Al_6 on single-layer WS₂, non-reacted adsorption configuration by DFT-PBEsol (remark: the same calculation in r2SCAN+rVV10 missed its lab check; a larger cell may hold a lower, longer shape) => energy of the heaped or upright form less the flat-lying form -1.07 eV
adsorbed nickel cluster of 5 atoms on clean α-Al₂O₃(0001), non-reacted adsorption configuration by rev-vdW-DF2 (remark: the same calculation in r2SCAN+rVV10 missed its lab check; the flat form isn't level) => energy of the heaped or upright form less the flat-lying form 0.46 eV
indium cluster (n = 6) on a graphene support, non-reacted adsorption configuration by rev-vdW-DF2 (remark: the same calculation in r2SCAN+rVV10 missed its lab check) => energy of the heaped or upright form less the flat-lying form -0.13 eV
adsorbed iridium cluster of 6 atoms on clean MgO(100), non-reacted adsorption configuration by DFT-PBEsol (remark: the same calculation in r2SCAN+rVV10 missed its lab check) => energy of the heaped or upright form less the flat-lying form -2.30 eV
5-atom Ir nucleus on a W(110) substrate, non-reacted adsorption configuration by r²SCAN+rVV10 (remark: this method missed its lab check) => energy of the heaped or upright form less the flat-lying form 3.45 eV
a 3-atom Sb cluster on monolayer MoS2, unreacted with the surface by r²SCAN+rVV10 (remark: this method missed its lab check) => energy of the heaped or upright form less the flat-lying form 1.20 eV
5-atom Pd nucleus on a Co(0001) substrate, non-reacted adsorption configuration by RPBE (remark: the same calculation in r2SCAN+rVV10 missed its lab check; a larger cell may hold a lower, longer shape) => energy of the heaped or upright form less the flat-lying form 0.88 eV
4-atom copper cluster supported on monolayer PtSe₂ in the 1T phase, non-reacted adsorption configuration by HSE06+D3(BJ)//r²SCAN+rVV10 (remark: the same calculation in r2SCAN+rVV10 missed its lab check) => energy of the heaped or upright form less the flat-lying form 0.11 eV